Computed values

triclinic MoZnLa₂O₆ in P1̄, triclinic | r2SCAN+U shifted to the HSE06 gap | real part of the refractive index at 589 nm with the electric field 59° off the b axis: 2.24 | n(589 nm) at 40° from the a axis: 2.27 | refractive index (589 nm, 11° from c): 2.34
BiScS2 in P2/c | r2SCAN+rVV10 | E_f: -1.44 eV atom⁻¹